According to a collision-limit estimate on PBE0-D3(BJ) with Lindemann falloff, the gas-phase reaction CHCCHCCHCHO → CHCCHCCH + HCO (remark: not checked against measurements) has a lg(k$_{upper}$ / s⁻¹) at 300 °C, 100 Pa of N$_{2}$ of -8.0.
At the transition-state theory on PBE0-D3(BJ) with Lindemann falloff level, the gas-phase reaction Co(EtCp)2 → Co + [CH3][CH2][C]1[CH][CH][CH]([CH]2[CH][CH][CH][C]2[CH2][CH3])[CH]1 (remark: the same calculation in ωB97M-V missed its lab check on main-group rates; the saddle lies below the separated products; a ground state's spin is unsure; a bond opens before this saddle, over an unknown barrier; the products need a change of spin) shows a lg(k$_{upper}$ / s⁻¹) at 300 °C, 100 Pa of N$_{2}$ of -18.0.
According to a collision-limit estimate on CCSD(T)//PBE0-D3(BJ) with Lindemann falloff, the gas-phase reaction Al(CH3CH(CH3)O)(C2H5)2 → Al(CH3CH(CH3)O)(C2H5) + C2H5 (remark: not checked against measurements) has a lg(k$_{upper}$ / s⁻¹) at 300 °C, 100 Pa of N$_{2}$ of -8.9.
At the a collision-limit estimate on ωB97M(2)//PBE0-D3(BJ) with Lindemann falloff level, the gas-phase reaction Al(MeCp)Cl2 → AlCl2 + MeCp (remark: not checked against measurements) shows a lg(k$_{upper}$ / s⁻¹) at 300 °C, 100 Pa of N$_{2}$ of -10.9.
At the a collision-limit estimate on ωB97M(2)//PBE0-D3(BJ) with Lindemann falloff level, the gas-phase reaction CH3CHCHC(CH3)O → CH3C(O)CHCHCH2 + H (remark: not checked against measurements) shows a lg(k$_{upper}$ / s⁻¹) at 300 °C, 100 Pa of N$_{2}$ of -15.9.
At the a collision-limit estimate on CCSD(T)//PBE0-D3(BJ) with Lindemann falloff level, the gas-phase reaction Al(N(CH3)2)2(Me-amd) → Al(N(CH3)2)(Me-amd) + N(CH3)2 (Me-amd: N,N'-dimethylacetamidinate) (remark: not checked against measurements) shows a lg(k$_{upper}$ / s⁻¹) at 300 °C, 100 Pa of N$_{2}$ of -15.7.
According to a collision-limit estimate on PBE0-D3(BJ) with Lindemann falloff, the gas-phase reaction Al(CH3O)Cl2 → Al(CH3O)Cl + Cl (remark: not checked against measurements) has a lg(k$_{upper}$ / s⁻¹) at 300 °C, 100 Pa of N$_{2}$ of -26.4.
At the a collision-limit estimate on ωB97M(2)//PBE0-D3(BJ) with Lindemann falloff level, the gas-phase reaction CH3N(CH3)CH2CHNCH3 → CH3NCHCH2 + N(CH3)2 (remark: not checked against measurements) shows a lg(k$_{upper}$ / s⁻¹) at 300 °C, 100 Pa of N$_{2}$ of -6.3.
According to a collision-limit estimate on ωB97M-V//PBE0-D3(BJ) with Lindemann falloff, the gas-phase reaction Al(C2H5)2(CH3) → Al(C2H5)(CH2)(CH3) + CH3 (remark: not checked against measurements) has a lg(k$_{upper}$ / s⁻¹) at 300 °C, 100 Pa of N$_{2}$ of -12.3.
At the a collision-limit estimate on CCSD(T)//PBE0-D3(BJ) with Lindemann falloff level, the gas-phase reaction Al(N(CH3)2)2(iPr-amd) → Al(N(CH3)2)2 + iPr-amd (iPr-amd: N,N'-diisopropylacetamidinate) (remark: not checked against measurements) shows a lg(k$_{upper}$ / s⁻¹) at 300 °C, 100 Pa of N$_{2}$ of -24.3.
At the a collision-limit estimate on ωB97M(2)//PBE0-D3(BJ) with Lindemann falloff level, the gas-phase reaction RhH(CO)4 → Rh(CO)4 + H (remark: not checked against measurements) shows a lg(k$_{upper}$ / s⁻¹) at 300 °C, 100 Pa of N$_{2}$ of -10.3.